DFT (PBE) run on HfTaVO6 (P42nm) finished: volume = 11.8 Å³ per atom
DFT (r2SCAN) run on Ni₃Fe₃Se₈ (R3̄m, #166) finished: volume = 19.3 Å³ per atom
DFT (r2SCAN) run on MnFeS₂ (Pna2₁, #33) finished: volume = 20.2 Å³ per atom
r²SCAN+rVV10 run on VOF (P41212) finished: volume = 10.8 Å³ per atom